First-principles data

DFT (r2SCAN) gives an O atom (bonded to 3 Zn; 3.28 Å from the defect) at interstitial H (charge +1; as a hydroxyl; nearest metals Ga at 2.4 Å, Zn at 2.4 Å, Zn at 2.5 Å, Ga at 2.6 Å and Zn at 2.7 Å) in amorphous GaZnO_x (Ga/Zn = 1/5) (remark: such values missed their lab check; a learned potential made the glass) a quadrupole coupling C_Q of ¹⁷O of 3.44 MHz and a field-gradient asymmetry η of 0.09.

HSE06 on r²SCAN geometries predicts that an O atom (bonded to 1 In and 3 Zn; 3.92 Å from the defect) at an O vacancy holding two H (charge 0; as two H on metals; the missing O was bonded to 1 In and 2 Zn; nearest metals Zn at 1.9 Å, In at 2.1 Å, Zn at 2.1 Å, Zn at 2.8 Å and Zn at 3.0 Å) in amorphous mixed oxide of indium, gallium and zinc in the atomic proportions 5:1:6 (remark: such values missed their lab check; a learned potential made the glass; includes a lasting rearrangement of the glass) has a quadrupole coupling C_Q of ¹⁷O of -2.02 MHz.